Calculated properties

Task: estimate the PET-OMat-S (machine-learned potential) result for the (001) surface plane of Rh2MoO6 (rhodium molybdenum oxide) (P42/mnm) (t_film = 13.5 Å).
Answer: E_surf 1.54 J/m2

Q: What does PET-OMat-S (machine-learned potential) give for Zn substituting for In in Mg3Au2In (Pmc21) (1 in 4)?
A: The substitutional energy is 0.13 eV.